Within r2SCANh, Mg7Zn16GeS24 [Pm] (no spin) is found to have a volume of 20.8 Å³/atom. Within HSE06, CuCd2InS4 [I-4] is found to have a calculated least direct gap of 1.50 eV and a density of 4.70 g/cm³. Within a search for surface states (r2SCAN), normal spinel Mg2SnO4 [Fd-3m] (remark: may differ on a face or cut of like energy; a learned potential puts a cut that couldn't be used 0.15 J/m² lower) is found to have a calculated reach of empty surface states into the gap of 0.00 eV, a calculated reach of filled surface states into the gap of 1.40 eV and a calculated part of the gap that surface states fill of 1.40 eV. Within HSE06, Ba(N3)2 [P21/m] is found to have a calculated least direct gap of 5.10 eV and a calculated band gap with spin-orbit coupling of 5.10 eV.